First-principles data

Compound & Space group & System & Method & Remark & Result \\
\hline
cleavage of the Mo–O bond by H$_3$PO$_4$ in water for the MoO$_2$(OH)-OMoO$_2$OH cluster model of MoO$_3$ & - & 4 further explicit waters, etchant at 1 mol/L, a path on which the metal first binds the new group & LC-ωPBE-D3(BJ)/SMD//B3LYP-D4 & this method missed its lab check; includes the metal's uptake of water; the metal may hold too few waters; forms with a further bridge, which can be much lower, were left out & free energy of the product complex with respect to the isolated reactants at 25 °C -6.1 kJ/mol \\
alpha-aluminum(III) oxide & R$\bar{3}$c & beryllium on the aluminum site (BeAl), charge 0, spin 1/2, about C1 symmetry, nucleus: O with 3 Al at 1.79 to 1.86 Å, 2.7 Å from the atom with the most spin & r2SCAN on HSE06 geometries & - & ¹⁷O quadrupolar coupling constant C$_Q$ 3.49 MHz; net spin within the atom's Voronoi cell 0.033 electrons \\